DFT results

Task: estimate the r²SCAN+rVV10 result for polar orthorhombic (Pca21) ZrO2 with Mg on 3.12% of the cation sites and compensating vacancies on 1.56% of the O sites (clamped to the polar phase's (001) plane at +1% biaxial strain, in its own lowest orientation, one quasi-random Zr31MgO63 cell).
Answer: V per cation 34.18 Å3 and mean biaxial stress (tension positive) 2.3 GPa